When (Ca, Zr) co-doped layered hexagonal AlN with 8.33% Ca and 8.33% Zr on the cation sites, layers held flat (epitaxially strained to the (0001) plane of the wurtzite phase at -1% biaxial strain, single Al₄₀Ca₄Zr₄N₄₈ SQS) is calculated with r²SCAN+rVV10, the N effective coordination number is 3.2 and the average bond length lav of N is 1.837 Å.

When (Be, Ge) co-doped layered hexagonal GaN with 8.33% Be and 8.33% Ge on the cation sites, layers held flat (no applied stress, one SQS realization with cell contents Ga₄₀Be₄Ge₄N₄₈) is calculated with r²SCAN+rVV10, the N effective coordination number is 3.3 and the average bond length lav of N is 1.894 Å.

When (Li, Hf) co-doped layered hexagonal GaN with 12.5% Li and 25% Hf on the cation sites, layers held flat (no applied stress, one SQS realization with cell contents Ga₃₀Hf₁₂Li₆N₄₈) is calculated with r²SCAN+rVV10, the N effective coordination number is 4.0 and the average bond length lav of N is 2.024 Å.

When rock salt-type AlN:Li,Si (4.17% Li, 8.33% Si, relative to all cations) (no applied stress, one SQS realization with cell contents Al₄₂Si₄Li₂N₄₈) is calculated with r²SCAN+rVV10, the N effective coordination number is 5.8 and the average bond length lav of N is 2.004 Å.

We ran r²SCAN+rVV10 on sphalerite-type GaN with Be and Ti occupying 16.7% and 16.7% of the cation sublattice, respectively (no applied stress, one SQS realization with cell contents Ga₃₂Be₈Ti₈N₄₈) and found that its N effective coordination number is 3.9 and its average bond length lav of N is 1.912 Å.

We ran r²SCAN+rVV10 on rock salt-type AlN:Ga,Lu (4.17% Ga, 4.17% Lu, relative to all cations) (no applied stress, one SQS realization with cell contents Al₄₄Ga₂Lu₂N₄₈) and found that its N effective coordination number is 5.9 and its average bond length lav of N is 2.036 Å.

We ran r²SCAN+rVV10 on (Ca, Nb) co-doped layered hexagonal GaN with 8.33% Ca and 4.17% Nb on the cation sites, layers held flat (no applied stress, one SQS realization with cell contents Ga₄₂Ca₄Nb₂N₄₈) and found that its N effective coordination number is 3.6 and its average bond length lav of N is 1.969 Å.

When layered hexagonal (held flat) GaN with Mg on 8.33% of the cation sites and Hf on 8.33% of the cation sites (clamped to the wurtzite phase's (0001) plane at 0% biaxial strain, one quasi-random Ga40Mg4Hf4N48 cell) is calculated with r²SCAN+rVV10, the N effective coordination number is 3.2 and the average bond length lav of N is 1.879 Å.